Simulation summary

orthorhombic HfZrO$_{4}$ in Cmmm, Fe atom occupying a Hf lattice site (FeHf) by HSE (remark: this method missed its lab check) -> lower limit of the stable charge states -2 e
rutile MgF$_{2}$, Sc atom occupying a Mg lattice site (ScMg) by DD-RSH-CAM (remark: a charge may not be stable; this method missed its lab check) -> lower limit of the stable charge states -1 e
α-quartz GeO2 in P3121, interstitial Ru by HSE (remark: a lower state may be missing; a further charge may be stable; this method missed its lab check) -> lower limit of the stable charge states 0.00 e
alpha-Al$_{2}$O$_{3}$ in R$\bar{3}$c, Mo interstitial (Mo$_{\mathrm{i}}$) by HSE (remark: a lower state may be missing; this method missed its lab check) -> lower limit of the stable charge states -2 e